DFT results

gas-phase reaction CH3CH2NH2 → CH2NH2 + CH3 by rev-vdW-DF2//PBE0-D3(BJ) (remark: not checked against measurements) => heat of reaction, ΔH, at 298 K 332.4 kJ/mol
gas-phase ligand-exchange reaction Ta(N(CH₃)₂)5 + Si₂H₆ → TaH(N(CH₃)₂)4 + CH₃N(CH₃)SiH₂SiH₃ by ωB97M-V//ωB97X-D3(BJ) (remark: not checked against measurements) => reaction enthalpy ΔH_r (298 K) 24.3 kJ/mol, Gibbs free energy change for the reaction at 100 °C and 1 bar 5.9 kJ/mol, Gibbs free energy change for the reaction at 200 °C and 1 bar 2.0 kJ/mol, Gibbs free energy change for the reaction at 300 °C and 1 bar -1.8 kJ/mol, Gibbs free energy change for the reaction at 400 °C and 1 bar -5.5 kJ/mol
ligand-exchange pathway from Ti(CH₃)Cl₃ + SiH₂Cl₂ to TiH(CH₃)Cl₂ + SiHCl₃ in the gas phase by PBE0-D3(BJ)//ωB97X-D3(BJ) (remark: not checked against measurements) => reaction enthalpy ΔH_r (298 K) 99.0 kJ/mol
MoCl₅ + Si₂Cl₆ → Mo(SiCl₃)Cl₄ + SiCl₄ (silylation, gas phase) by PW6B95-D3(BJ)//ωB97X-D3(BJ) (remark: not checked against measurements; an atom bridges the metal and another atom in the product) => reaction enthalpy ΔH_r (298 K) -48.3 kJ/mol